Simulation summary

the intermediate for aqueous cleavage of the Ga-N bond in the Ga(NH₂)₂(NH₃)-NHGa(NH₂)₂(NH₃) cluster model of GaN by HF in the presence of H₃O⁺ (3 further explicit waters, etchant at 1 mol/L, its parts already together, a path on which the metal first binds the new group; at this point: with the bond whole and a new group other than water on the metal) was studied in B3LYP-D4/C-PCM, where its d(Ga–N) for the bond to the leaving group equals 2.034 Å.
the second saddle point along the reaction path for Ga–N bond rupture by HCl in water-solvated GaCl₂(H₂O)-NH₂ (cluster model for GaN) (3 further explicit waters, etchant at 1 mol/L, its parts already together, a path on which the metal first binds the new group; at this point: Ga-N breaks and H transfer) was studied in B3LYP-D4/C-PCM, where its d(Ga–N) for the bond to the leaving group equals 2.785 Å and its imaginary frequency magnitude equals 185 cm^-1.